compound & symmetry & system & functional & result \\
\hline
Ca15Sn16RuO48 & R3 & - & the Bethe-Salpeter equation (on r2SCAN's bands) & binding energy of the lowest singlet exciton by the Bethe-Salpeter equation 1.543 eV; height of the lowest singlet exciton above the lowest triplet 519.1 meV \\
orthorhombic beryllium silicon nitride & - & gap: G0W0 & the Bethe-Salpeter equation (on r2SCAN's bands) & binding energy of the lowest singlet exciton by the Bethe-Salpeter equation 0.341 eV; separation of the lowest singlet from the first that isn't dark 4 meV; height of the lowest singlet exciton above the lowest triplet 27.6 meV \\